Simulation summary

formula	space group	method	cell volume per atom [Å3/atom]
HfNbTa4Si12	I222	DFT (PBEsol)	14.5
Sr2HfTiO6	Amm2, #38	DFT (r2SCAN)	13.1